First-principles data

PdPb2Bi2 (space group P4/nmm) was studied in linear response in PBEsol, with spin-orbit coupling, where its EPC constant λ calculated with SOC equals 1.33.